1. SnTi2TaSe8 (P3m1), neutral vacancy on the selenium sublattice (site 5 of 8), 36-atom supercell: r2SCAN+D3(BJ) DOS within ~0.4 eV of EF 0.319 states/eV per atom